Q: What does rev-vdW-DF2 give for NiO6V2 (C2/m)?
A: The heat of formation is -2.1 eV per atom.

Task: estimate the PBEsol+U result for a neutral Hf vacancy in Hf2ZrTiO8 (I-42m) (24-atom cell).
Answer: total magnetic moment per cell 2 μ_B and maximum local spin moment 0.597 μ_B

Task: estimate the PBE result for a neutral vacancy on the As sublattice in ordered SnAs0.75P0.25 (Pm-3m) (32-atom simulation cell).
Answer: density of states within about 0.4 eV of the Fermi energy 0.425 states/eV per atom

Task: estimate the PBE result for S substituting for N (site 1 of 2) in β-N4Si3 (P6_3/m) (1/24 substitution).
Answer: total magnetic moment per cell 1 μ_B and maximum local spin moment 0.048 μ_B

Task: estimate the LDA result for O substituting for N (site 4 of 6) in In4GaAlN6 (P3m1) (1 in 18) (remark: doubtful: it includes the strain energy of another functional's geometry).
Answer: energy of substitution -2.3 eV

Q: What does r2SCAN give for a neutral Ta-on-Nb antisite in Ta3NbC4 (P-6m2) (32-atom cell, from the pure elements)?
A: The formation energy E_f is 0.0 eV.

Q: What does PBE give for a NbTa2Te6(010) slab (Cm) (slab thickness = 3.6 Å)?
A: The WF is 4.8 eV.

Task: estimate the PET-OMat-S (machine-learned potential) result for a neutral Sc-on-Y antisite in YScInN3 (Imm2) (30-atom cell, from the pure elements).
Answer: formation energy E_f -0.2 eV

Task: estimate the LDA result for an AuSi3Sr(100) slab (I4mm) (slab thickness = 4.4 Å) (remark: doubtful).
Answer: WF 4.0 eV

Task: estimate the PBEsol result for a neutral vacancy on the Zn sublattice (next to 1 S and 3 Se) in ordered ZnS0.5Se0.5 (R3m) (28-atom host supercell, chemical potentials taken from the elemental phases).
Answer: formation energy E_f 3.3 eV

Q: What does r2SCAN give for O'3-NaNiO2 (C2/m) (remark: doubtful: the gap is so narrow that the bands may be crossed or inverted)?
A: The calculated band gap is 0.1 eV.

Q: What does r2SCAN+D3(BJ) give for a sheet of W2SSe3 (Pmc21) (1 layer)?
A: The calculated band gap is 1.7 eV.

Q: What does PBEsol give for Fe substituting for Ni in CoNiSn4 (P4/mmm) (1 in 4)?
A: The energy of substitution is 0.8 eV.

Task: estimate the rVV10 result for GeNNa (P6_3mc).
Answer: calculated smallest valence-to-conduction band gap at the same k-point 1.746 eV

Task: estimate the PBE result for the (010) surface of H-LaBO3 (P21/m) (10.3 Å film).
Answer: avg. NN distance r_NN 1.576 Å, geometric slab thickness excluding atomic radii 9.685 Å and smallest interatomic separation 1.360 Å

Q: What does RPBE give for CuIn5O8 (F-43m)?
A: The density of states within about 0.4 eV of the Fermi energy is 0.222 states/eV per atom.

Task: estimate the r2SCAN result for Pd substituting for Cu (site 1 of 2) in famatinite Cu3S4Sb (1/12 substitution).
Answer: density of states within about 0.4 eV of the Fermi energy 0.329 states/eV per atom

Q: What does PBE give for PdNiSi2 (Pmc21) (remark: doubtful: it includes the strain energy of another functional's geometry)?
A: The heat of formation is -0.5 eV per atom.

Task: estimate the MACE-MPA-0 (machine-learned potential) result for ordered Ta0.5Nb0.5C (P-6m2).
Answer: compression modulus 304 GPa

Q: What does PBE give for the (001) surface of La2SO6 (C2/c) (12.1 Å film)?
A: The avg. NN distance r_NN is 1.860 Å, the geometric slab thickness excluding atomic radii is 10.60 Å and the smallest interatomic separation is 1.479 Å.

Task: estimate the HSE06 result for zinc-blende AlP (F-43m).
Answer: calculated band gap 2.4 eV
In the lab, it shows a band gap of 2.45 eV (300 K).

Q: What does PBEsol give for a BiO4P(001) slab (Cmcm) (slab thickness = 14.4 Å)?
A: The electron affinity is 3.5 eV.

Q: What does PBE give for an OPTa(010) slab (P2_1/c) (slab thickness = 8.5 Å)?
A: The avg. NN distance r_NN is 2.077 Å, the geometric slab thickness excluding atomic radii is 7.458 Å and the smallest interatomic separation is 1.865 Å.

Q: What does MACE-MPA-0 (machine-learned potential) give for a neutral vacancy on the Mo sublattice (site 2 of 2) in delta-MoN (P6_3mc) (32-atom simulation cell, N-rich chemical potentials)?
A: The formation energy E_f is 0.2 eV.